Simulation summary

Q: What does r²SCAN+U+rVV10 give for Tl₂VBr₅Cl (space group I4mm)?
A: The average Bader volume of Tl is 30.2 Å^3, the average Bader volume of V is 9.0 Å^3, the average Bader volume of Br is 31.9 Å^3 and the average Bader volume of Cl is 27.8 Å^3.

Task: estimate the r2SCAN result for Sc₄SnSbN (space group Cmcm).
Answer: average Bader volume of Sc 12.0 Å^3, average Bader volume of Sn 40.1 Å^3, average Bader volume of Sb 39.7 Å^3 and average Bader volume of N 14.2 Å^3

Q: What does r2SCAN give for Ca₂AuZn₄Ge₃ (space group P4̄m2)?
A: The average Bader volume of Ca is 14.3 Å^3, the average Bader volume of Au is 25.2 Å^3, the average Bader volume of Zn is 16.1 Å^3 and the average Bader volume of Ge is 23.9 Å^3.

Q: What does r²SCAN+rVV10 give for Pb₃MgBr₈ (space group R3̄m)?
A: The average Bader volume of Pb is 25.4 Å^3, the average Bader volume of Mg is 6.2 Å^3 and the average Bader volume of Br is 38.9 Å^3.

Task: estimate the r2SCAN result for Pt2Cu5 (space group C2/m).
Answer: average Bader volume of Pt 17.3 Å^3 and average Bader volume of Cu 10.8 Å^3

Task: estimate the r²SCAN+rVV10 result for C30H26MnN4O4S2 (space group P-1).
Answer: average Bader volume of N 16.1 Å^3, average Bader volume of H 6.3 Å^3, average Bader volume of Mn 10.4 Å^3, average Bader volume of C 10.1 Å^3, average Bader volume of O 14.3 Å^3 and average Bader volume of S 32.2 Å^3

Q: What does r²SCAN+rVV10 give for Na₂Tl₃AgBr₆ (space group C2/m)?
A: The average Bader volume of Na is 9.6 Å^3, the average Bader volume of Tl is 31.6 Å^3, the average Bader volume of Ag is 20.8 Å^3 and the average Bader volume of Br is 37.2 Å^3.

Task: estimate the r²SCAN+U result for BiCuNpO₆ (space group Cc).
Answer: average Bader volume of Bi 17.9 Å^3, average Bader volume of Cu 9.4 Å^3, average Bader volume of Np 13.2 Å^3 and average Bader volume of O 14.1 Å^3

Q: What does r2SCAN give for Sc₅Rh₂In₄ (space group Pbam)?
A: The average Bader volume of Sc is 12.1 Å^3, the average Bader volume of Rh is 24.8 Å^3 and the average Bader volume of In is 28.7 Å^3.

Task: estimate the r²SCAN+rVV10 result for TlHgI (space group P4/nmm).
Answer: average Bader volume of Tl 28.7 Å^3, average Bader volume of Hg 31.6 Å^3 and average Bader volume of I 43.7 Å^3

Q: What does r2SCAN give for Ba₃Ag₄Sn₈ (space group C2/m)?
A: The average Bader volume of Ba is 28.8 Å^3, the average Bader volume of Ag is 24.4 Å^3 and the average Bader volume of Sn is 30.2 Å^3.

Q: What does r²SCAN+rVV10 give for C16H16ClMnN2O3 (space group P21)?
A: The average Bader volume of N is 12.4 Å^3, the average Bader volume of H is 5.9 Å^3, the average Bader volume of Mn is 8.4 Å^3, the average Bader volume of C is 10.3 Å^3, the average Bader volume of O is 14.9 Å^3 and the average Bader volume of Cl is 35.3 Å^3.